hybrid DFT (HSE06) run on orthorhombic Na₂MnFeF₇ (Imma, orthorhombic) finished: highest Mn on-site moment magnitude within atom-centered spheres = 4.18 μB, highest Fe on-site moment magnitude within atom-centered spheres = 4.10 μB
DFT (r2SCAN) run on tetragonal Pd₂NbIn (P4/mmm, tetragonal) finished: interband ε2 at 0.5 eV = 53, interband ε2 at 0.75 eV = 34, interband ε2 at 1 eV = 21, interband ε2 at 1.25 eV = 19, interband ε2 at 1.5 eV = 19, interband ε2 at 2 eV = 14
DFT (r2SCAN) run on YNbSn (P4/nmm) finished: G = 30.1 GPa, Young's modulus of elasticity = 81.8 GPa, negative ratio of transverse to axial strain = 0.36, density = 6.93 g cm⁻³, bulk modulus = 95.4 GPa, AU = 21
r2SCAN+rVV10 run on monoclinic La₄SiAsSe₂ (P2/m, monoclinic) finished: elastic stiffness C11 = 121 GPa, elastic stiffness C12 = 37.0 GPa, elastic stiffness C13 = 50.0 GPa, elastic stiffness C22 = 121 GPa, elastic stiffness C23 = 50.6 GPa, elastic stiffness C33 = 102 GPa
DFT (r2SCAN) run on antiperovskite Nd₃InC finished: reflectivity at 450 nm = 54 %, reflectivity at 550 nm = 49 %, reflectivity at 633 nm = 49 %, reflectivity at 650 nm = 49 %
DFT (r2SCAN) run on Na3Ca2RuO6 (C2/m) finished: splitting between the top valence band and the next same-spin band = 0.06 eV
DFT (r2SCAN) run on cubic CdMnCr₄S₈ (F4̄3m, cubic) finished: electric field gradient (EFG) Vzz at cadmium nuclei = 0.00 ×10²¹ V/m², electric field gradient (EFG) Vzz at manganese nuclei = 0.00 ×10²¹ V/m², electric field gradient (EFG) Vzz at chromium nuclei = -1.08 ×10²¹ V/m², EFG asymmetry (Cr) = 0.00, modulus of the chromium nuclear quadrupole coupling e²Qq/h = 3.92 MHz, position of the highest-frequency peak in the chromium NQR spectrum = 1.96 MHz
DFT (r2SCAN) run on Ti2W2C3 (C2/m) finished: ħω_p (intraband, unscreened) = 4.12 eV, lowest bare plasma energy over all polarisations = 3.34 eV, percentage of solar radiation absorbed by an opaque slab = 46 %, luminous transmittance of a 10 nm thick film = 21 %, width of the hyperbolic frequency range = 0.00 eV, average interband contribution to Im(ε) in the 800–2500 nm range = 26
DFT (r2SCAN) run on orthorhombic TiRuB (Pbam, orthorhombic) finished: heat of formation = -0.84 eV atom⁻¹
hybrid DFT (HSE06) run on tetragonal BaAg₂O₄ (I4₁/a, tetragonal) finished: calculated Eg^dir = 2.51 eV, calculated band gap in the presence of spin-orbit coupling = 2.46 eV
DFT (r2SCAN) run on rhombohedral YNi₄ZnGa₂ (R3̄m, rhombohedral) finished: resistivity–mean free path product along the worst axis = 21.3 ×10⁻¹⁶ Ω m²
DFT (r2SCAN) run on cubic ZrRhPdIn (F4̄3m, cubic) finished: ħω_p (intraband, unscreened) = 4.31 eV, lowest plasmon frequency = 12.93 eV, percentage of solar radiation absorbed by an opaque slab = 47 %, luminous transmittance of a 10 nm thick film = 30 %, average interband contribution to Im(ε) in the 800–2500 nm range = 30
DFT (r2SCAN) run on Rb3AgNp2O9 (P-3m1) finished: per-atom electron population of the occupied Rb(4p) states = 5.9, barycentre of the filled part of the Rb 4p band referenced to the valence band edge Ev = -9.39 eV, per-atom electron population of the occupied Ag(4d) states = 9.8, barycentre of the filled part of the Ag 4d band referenced to the valence band edge Ev = -1.68 eV, per-atom electron population of the occupied Np(6d) states = 1.8, barycentre of the filled part of the Np 6d band referenced to the valence band edge Ev = -3.85 eV
DFT (r2SCAN) run on rhombohedral Ti₄VS₈ (R3̄m, rhombohedral) finished: bulk modulus K = 62 GPa
hybrid DFT (HSE06) run on orthorhombic Ca₃InAs₂N (Immm, orthorhombic) finished: calculated Eg^dir = 0.08 eV, calculated band gap in the presence of spin-orbit coupling = 0.00 eV
DFT (r2SCAN) run on monoclinic Cd₂PdF₈ (C2/m, monoclinic) finished: hole mass 18° off [101] = 2.6 m₀, hole mass 22° off [101̄] = 5.6 m₀, effective hole mass parallel to b = 17 m₀